- PbCPH₆Cl₃ (Pm): r2SCAN+rVV10 dNN(C–H) 1.09 Å, dNN(P–H) 1.39 Å, dNN(H–Cl) 2.42 Å, dNN(Pb–Cl) 2.76 Å
- Ba₃Ce₂PuO₉ (P3̄m1): r²SCAN dNN(Pu–O) 2.19 Å, dNN(Ce–O) 2.22 Å, dNN(Ba–O) 3.11 Å
- SnTcF6 (R-3): r²SCAN dNN(Tc–F) 1.95 Å, dNN(Sn–F) 2.39 Å
- Tl4MnIn3S8 (R-3m): r²SCAN dNN(Mn–S) 2.56 Å, dNN(In–S) 2.64 Å, dNN(Tl–S) 3.16 Å
- CaLaCo₄B₄ (P4/mmm): r²SCAN dNN(Co–B) 1.95 Å, dNN(Ca–B) 3.01 Å, dNN(La–B) 3.07 Å
- AgSn₅ (Cmmm): r²SCAN dNN(Ag–Sn) 3.12 Å, nearest-neighbour spacing d(Sn–Sn) 3.15 Å
- gamma-Au₅Zn₈: r²SCAN dNN(Au–Zn) 2.61 Å
- Ca₃Rh₂Si₂ (Pbcm): r²SCAN dNN(Rh–Si) 2.43 Å, dNN(Ca–Si) 2.92 Å, dNN(Ca–Rh) 2.93 Å
- CuCdBr₄ (P2₁/c): r2SCAN+rVV10 dNN(Cu–Br) 2.45 Å, dNN(Cd–Br) 2.72 Å
- GdClF2 (Cmcm): r²SCAN dNN(Gd–F) 2.35 Å, dNN(Gd–Cl) 2.83 Å
- HfTa₄Nb₅ (P4/mmm): r²SCAN dNN(Ta–Nb) 2.83 Å, dNN(Hf–Nb) 2.99 Å
- Ba5SrAg3 (C2/m): r²SCAN dNN(Sr–Ag) 3.18 Å, dNN(Ba–Ag) 3.24 Å